DFT results

Formula, Symmetry, Case, Method, Remark, Result
monoclinic Al2Ga2Sb3P, Pm, -, SevenNet-0 (machine-learned potential), -, bulk elastic modulus 50 GPa
monoclinic Ga2InPAs2, Cm, "neutral phosphorus-on-arsenic antisite (PAs) (next to 3 Ga and 1 In), 36 atoms per supercell, pure elements as reference", r2SCAN+D3(BJ), doubtful: it includes the strain energy of another functional's geometry, ΔE_f -0.02 eV
Pd12CuSb3, P4/mmm, "neutral Sb vacancy (site 1 of 2), 32-atom cell", PBEsol, -, density of states N(E) averaged over approximately E_F ± 0.4 eV 0.771 states/eV per atom
trigonal In3Y9O2, P-3m1, "neutral oxygen vacancy (VO), 28 atoms per supercell, pure elements as reference", SevenNet-0 (machine-learned potential), -, ΔE_f 6.37 eV
rhombohedral Mn3Y3S8, R-3m, "neutral manganese vacancy (VMn) (4-fold site), 28 atoms per supercell, pure elements as reference", PBEsol, not the ground state, ΔE_f 1.51 eV
Ta3MoSi2, Fmm2, -, vdW-DF3-opt2, doubtful: it includes the strain energy of another functional's geometry, E_form -0.45 eV atom⁻¹
orthorhombic Mo9TiHf2, Immm, -, HSE06, -, V/N 16.2 Å³/atom
rhombohedral Zn2IrSr, R3m, "substitutional barium on the strontium site (BaSr), 1/8 substitution", vdW-DF-C09, doubtful: it includes the strain energy of another functional's geometry, ΔE_sub 0.07 eV
orthorhombic SrAsF, Cmcm, -, HSE06, -, density of states N(E) averaged over approximately E_F ± 0.4 eV 0.140 states/eV per atom
cubic CoTi, Pm-3m, "substitutional lead on the titanium site (PbTi), 1/16 substitution", PBEsol, doubtful, total magnetic moment per cell 11.48 Bohr magnetons
tetragonal RbHI2, I4/mcm, -, PBEsol, -, hole effective mass (harmonic mean over directions) 0.762 m₀; Hill-averaged shear modulus G_H 5.14 GPa; polycrystalline Young's modulus (Hill) 13.16 GPa; second-order elastic constant C11 19.19 GPa; second-order elastic constant C12 9.79 GPa; second-order elastic constant C13 6.05 GPa
hexagonal Ni6PtGe, P-6m2, "neutral hydrogen interstitial (H(i)), 24 atoms per supercell, pure elements as reference", PBEsol, -, ΔE_f -0.30 eV
tetragonal Ni3CoFe, I4mm, "(100) facet, 6.1 Å thick film", r²SCAN, -, net magnetic moment μ 1.44 μB/atom
trigonal In2Rh3Mg, P-3m1, "(11-20) facet, 8.9 Å thick film", HISS, -, calculated band gap 0.00 eV
Sr3Gd4O9, R3, "neutral Sr interstitial, 32-atom cell, from the pure elements", MACE-MPA-0 (machine-learned potential), -, ΔE_f 0.73 eV
TiPtS3Se, Cm, -, rVV10, -, V/N 20.3 Å³/atom
GaInYN3, -, "(100) surface slab, ~11 Å thick, indexed on the ordered crystal's axes", HISS, -, E_vac − E_CBM 3.84 eV
tetragonal Ga4In4Mg, I4/mmm, "neutral indium-on-gallium antisite (InGa), 27 atoms per supercell, pure elements as reference", r²SCAN, -, ΔE_f -0.21 eV
triclinic InNH5OF4, P-1, "neutral hydrogen vacancy (VH) (site 2 of 5), 24-atom supercell", PBEsol+D3(BJ), -, calculated largest energy gap near the Fermi level 3.877 eV; calculated occupied-unoccupied gap 0.895 eV
monoclinic GaAgOS, P21/c, -, HLE17, -, hole effective mass (harmonic mean over directions) 1.882 m₀
NbNi5, F-43m, -, PBEsol, -, density of states N(E) averaged over approximately E_F ± 0.4 eV 0.973 states/eV per atom
orthorhombic In2IrCa, Cmcm, "(001) facet, 8.0 Å thick film", PBEsol, -, E_surf 1.09 J/m^2
monoclinic AuScBaSe3, P21/m, "(010) facet, 8.1 Å thick film", LDA, -, ionization potential (IP) 5.10 eV
ZrTi4NbN6, P3m1, -, r2SCAN+SOC, -, density of states N(E) averaged over approximately E_F ± 0.4 eV 0.405 states/eV per atom